Computed values

| crystal | system | theory | remark | result |
|---|---|---|---|---|
| otherwise adsorbate-free Si(001)-(2×1) | reaction BCl* → B* + Cl* (decomposition of an adsorbed fragment; the group's Cl moves to a surface Si atom that is bonded to its site) bridging neighbouring atoms of two dimers in one row (Si and Si), 2.36 nm² slab cell | rev-vdW-DF2//r2SCAN+rVV10 | r2SCAN+rVV10 missed its lab check on barriers; a state with two lone dangling bonds may have a lower, spin-polarized form; the surface rearranged as it relaxed | activation energy Ea 1.09 eV; reverse activation barrier Ea(rev) 1.08 eV |
| a-SiO2 slab carrying 1.4 free OH per nm² of surface | etch step (*O)SiF3 + HF(g) → *OH + SiF4(g) (HF breaking the last Si-O back bond, with a neighbouring group of the surface as the proton's relay; once the site has reacted with 2 HF), scission of the 1.59 Å bond at the Si with starting bonds Si-F 1.56, 1.57, 1.58 Å and Si-O 1.59 Å, in-plane cell area 1.45 nm² | RPBE//r2SCAN+rVV10 | r2SCAN+rVV10 missed its lab check on barriers; a lower path may exist; one patch of a glass that a learned potential made; one site of one small amorphous model; the surface is metastable, as it has a lower form | Ea (from the adsorbed state) 2.01 eV; energy of the transition state with respect to the infinitely separated reactants 1.79 eV; Ea,rev (from adsorbed products) 1.84 eV |
| otherwise H-covered Si(001)-2×1, with its top two layers of Ge | reaction B2H6(g) → BH3* + BH3(g) (dissociative adsorption) at the two atoms of one dimer (bare Ge and bare Ge), 2.36 nm² slab cell | r2SCAN+rVV10 | this method missed its lab check on barriers; a lower path may exist; the products lie above the transition state; the saddle covers only part of the step | Ea from the adsorbed state 0.49 eV; ETS − E(separated reactants) 0.16 eV; overall reaction barrier, maximum energy rise from any state to a subsequent state, including product desorption 0.97 eV |
| β-phase Si3N4(0001) with surface group densities of 6.0 nm⁻² (NH2) and 6.0 nm⁻² (NH) | reaction N-HfCl(NH2)2* + NH3 → N-Hf(NH2)3* + HCl (co-reactant's ligand exchange; following N-H* + HfCl4 → N-HfCl3* + HCl and then N-HfCl3* + NH3 → N-HfCl2(NH2)* + HCl and then N-HfCl2(NH2)* + NH3 → N-HfCl(NH2)2* + HCl; the grafted Hf is bonded to one N and three NH2 of the surface), 1.50 nm² slab cell | r2SCAN+rVV10 | this method missed its lab check on barriers | Ea from the adsorbed state 0.84 eV; ETS − E(separated reactants) 0.35 eV; reverse activation energy from an intermediate 0.86 eV; overall reaction barrier, maximum energy rise from any state to a subsequent state, including product desorption 2.10 eV |